formula, case, method, remark, quadrupole coupling C_Q of ⁶⁷Zn [MHz], field-gradient asymmetry η
InGaZnO4 quenched into the amorphous state at 270 K ps⁻¹, "Zn atom (bonded to 4 O; 2.77 Å from the defect) at an O vacancy holding one H (charge +1; as H on metal; the missing O was bonded to 1 Ga and 3 Zn; nearest metals Ga at 1.8 Å, Zn at 2.1 Å, Zn at 2.3 Å, Zn at 2.8 Å and Zn at 2.9 Å)", r2SCAN meta-GGA, such values missed their lab check; a learned potential made the glass, 34.5, 0.60